Task: estimate the HSE result for YZn₄Ag (F4̄3m) (remark: doubtful: it includes the strain energy of another functional's geometry).
Answer: formation energy -0.2 eV per atom

Task: estimate the SevenNet-0 (machine-learned potential) result for Cu₅Ge (R32).
Answer: formation energy 0.0 eV per atom

Q: What does PET-OMAD-S (machine-learned potential) give for HgIn₂Te₂Se₂ (P2)?
A: The formation energy is -0.3 eV per atom.

Task: estimate the r²SCAN result for Cs₂ZnI₃Cl (Immm).
Answer: formation energy -1.5 eV per atom